Simulation summary

PET-MAD-S 1.6 (machine-learned potential) predicts that rhombohedral PbCdSe2 in R-3m, rhombohedral has a lowest optical phonon frequency at Γ (imaginary shown as negative) of 56.12 1/cm. PBE gives CoFePtNi in Pmmm a D_calc of 12.30 g cm⁻³, a mean nearest-neighbour (NN) spacing of 2.578 Å, a cell length a of 3.637 Å, a b-axis length of 3.655 Å, a length of lattice vector c of 3.743 Å and a Co-site bond length averaged over the 12 nearest neighbours of 2.601 Å. LDA gives cubic V4Ni4PbSi3 in P-43m, cubic a total magnetic moment per atom of 0.30 μB per atom. PBEsol gives orthorhombic ScInAlGaN4 in Imma, orthorhombic (+1.6% (010) biaxial strain) a harmonic mean of the directional hole effective masses of 0.571 mₑ, an energy relative to the unstrained structure of 7.404 meV atom⁻¹ and a mean in-plane stress σ∥ (positive = tensile) of 7.220 GPa.